Simulation summary

r2SCAN on r2SCAN+rVV10 geometries run on a-HfO2, reaction Hf-O + H2O → Hf-OH + H-O of one molecule with one Hf-O bond, averaged over 3 representative bonds (remark: the same calculation in r2SCAN+rVV10 missed its lab check on reaction energies; a learned potential made the glass; the search is unsure in glasses with a metal; many such bonds gave no path; at some sites the attacked bond doesn't fully break; the search may have missed a lower form; at some sites it includes a lasting rearrangement of the glass) finished: ΔrE relative to the infinitely separated molecule and glass, negative if exoergic = 0.86 eV
r2SCAN+SOC + Boltzmann transport with a constant mean free path run on B33 ZrAl, at the r2SCAN equilibrium geometry, lattice constants ordered a < c < b (remark: not checked against measurements) finished: orbital MR (B ⊥ I, Bλ = 100 T nm, three-axis average) = 0.83 %, orbital MR (B ⊥ I, Bλ = 1000 T nm, three-axis average) = 27 %, three-axis-averaged longitudinal orbital magnetoresistance at Bλ = 100 T·nm = 0.43 %, three-axis-averaged longitudinal orbital magnetoresistance at Bλ = 1000 T·nm = 11 %
RPBE on rescaled r2SCAN geometries run on TiSi2 (Fddd, #70), free-standing (111) nanofilm (thickness 0.87 nm), a < b < c setting, 14 atomic planes, Si-terminated top and bottom, as-cut spacing of 0.28 Å to the next Si plane (remark: not checked against measurements; partly reconstructed from the ideal cut) finished: energy ΔE above the bulk crystal at T = 0 K with diamond-phase Si as the reservoir for atoms in excess of stoichiometry = 0.348 eV atom⁻¹, 0 K surface excess energy per nominal area with a diamond-cubic silicon reservoir for off-stoichiometric atoms = 1.70 J m-2
LDA run on Ge-doped polar orthorhombic Hf0.5Zr0.5O2 (Pca2₁) with Ge on 9.38% of cation sites, cell and ions relaxed to zero stress, single Zr15Hf14Ge3O64 SQS cell finished: direction-averaged clamped-strain static permittivity = 25.0, ε11^S (static, a = long axis) = 19.6, low-frequency dielectric constant along [010], clamped cell = 27.2, εcc(0) at fixed strain, c being the polar axis = 28.3
HSE06 on r2SCAN geometries run on non-crystalline In–Ga–Zn oxide with [In]:[Ga]:[Zn] = 1:2:1, Ga atom (bonded to 5 O; 3.85 Å from the defect) at interstitial H (charge -1; as H on metal; nearest metals Ga at 1.7 Å, Zn at 1.7 Å, Ga at 2.5 Å, Zn at 2.7 Å and Ga at 3.0 Å) (remark: such values missed their lab check; a learned potential made the glass; usually not the lowest form at this charge; includes a lasting rearrangement of the glass) finished: ⁷¹Ga QCC (C_Q) = -10.9 MHz
r²SCAN run on amorphous Ga2O3, Ga atom (neighbours O at 1.84, 1.85, 1.87 and 1.91 Å; nearest metal Ga at 3.20 Å; 4.09 Å from the defect) at an O vacancy (charge +1; the missing O was bonded to 4 Ga; nearest metals Ga at 1.7 Å, Ga at 2.1 Å, Ga at 2.2 Å, Ga at 2.3 Å and Ga at 3.3 Å) (remark: a learned potential made the glass; this form is never the stable one in HSE06) finished: s contribution to the local spin moment in the PAW sphere = 0.007 electrons, p contribution to the atom's net spin in its projector augmented-wave (PAW) sphere = 0.005 electrons, local d spin magnetization in the PAW sphere = 0.001 electrons
HSE06 on r2SCAN geometries run on non-crystalline In–Ga–Zn oxide with [In]:[Ga]:[Zn] = 1:4:1, Ga atom (bonded to 5 O; 3.34 Å from the defect) at an O vacancy holding one H (charge +1; as H on metal; the missing O was bonded to 1 In and 2 Ga; nearest metals Ga at 1.9 Å, In at 2.5 Å, Ga at 2.9 Å, Ga at 2.9 Å and Ga at 3.3 Å) (remark: such values missed their lab check; a learned potential made the glass) finished: ⁷¹Ga QCC (C_Q) = -23.9 MHz
r2SCAN on r2SCAN+rVV10 geometries run on clean W(110), O atom (in C5O5W; bonded to C, and to 2 W of the surface) of the adsorbed product of the step W(CO)6 → W(CO)5* + CO*, at a coverage of 0.88/nm² (remark: the product may have lower forms) finished: ground-state partial charge on O from Bader analysis = -1.12 e, Bader charge on core-ionised O, counting the hole's positive charge = -0.75 e, number of electrons gained by the adsorbate on core-hole formation from Bader analysis, which overestimates the charge transfer = 0.80
HSE06-D3(BJ)//r2SCAN+rVV10 run on amorphous SiO2 surface bearing 4.1 OH groups per nm², tricarbonyl(trimethylenemethane)ruthenium adsorbed on a full inhibitor layer of trimethoxy(propyl)silane (bound by Si(nPr)(OMe)3 + H* → SiC5H13O2* + CH4O; 2.8 per nm²), cell footprint 1.45 nm² (remark: not checked against measurements; one patch of a glass that a learned potential made; the slab has a lower form) finished: molecular E_ads, negative for exothermic adsorption = -0.46 eV
r2SCAN+rVV10 on rescaled rev-vdW-DF2 geometries run on As in place of one Ti atom 4.0 Å below the Al-terminated Al3Ti(110) surface, As relaxes off the site (remark: the same calculation in rev-vdW-DF2 missed its lab check on pure metals) finished: formation energy of substitutional As at the Ti site relative to AsH3(g) − 3/2 H2(g) and Ti(s) = 1.44 eV
r2SCAN+rVV10//rev-vdW-DF2 run on SiCl2OH* → SiClOH* + Cl* step on ruthenium/silicon-terminated CsCl-type RuSi(110) (remark: not checked against measurements) finished: reaction energy at infinite separation of the adsorbed species = 0.50 eV
r²SCAN run on corundum (Al2O3), Ca_Al defect, most favourable atomic arrangement for each defect charge (remark: not checked against measurements) finished: minimum eigenvalue of the elastic dipole tensor P(q = -1), electron chemical potential at the VBM (positive for a defect that expands the host) = 9.4 eV, middle principal elastic dipole moment at charge -1, Fermi level at VBM (sign convention: positive expands the crystal) = 25.9 eV, highest elastic dipole principal value for the defect with charge -1, Fermi level at the top of the valence band (expansion positive) = 25.9 eV
r2SCAN-D4//ωB97X-D3(BJ) run on gas-phase dissociative ionization e⁻ + Zn(OSiMe3) → Zn + OSiMe3⁺ (rearranged) + 2 e⁻ (remark: not checked against measurements) finished: thermochemical threshold Eth(0 K) = 8.20 eV
PBE0-D3(BJ)//ωB97X-D3(BJ) run on dissociative electron attachment to gas-phase TaCl2 yielding TaCl⁻ + Cl (remark: not checked against measurements; includes a large, rough spin-orbit shift; a ground state's spin is unsure) finished: thermochemical threshold Eth(0 K) = 4.05 eV
HSE06 run on P21/c monoclinic phase of Hf0.5Zr0.5O2 with In dopants on 6.25% of cation sites and Ta co-dopants on 6.25%, cell and ions relaxed to zero stress, single Hf14Zr14In2Ta2O64 SQS cell (remark: not checked against measurements) finished: mean optical dielectric constant = 4.42
r2SCAN-D4//PBE0-D3(BJ) run on gas-phase reaction Mo((CH3)3CN)2(N(CH3)2)2 → MoH((CH3)3CN)2(N(CH3)2) + CH3NCH2 (remark: not checked against measurements) finished: reaction enthalpy ΔrH at T = 298 K = 158.4 kJ/mol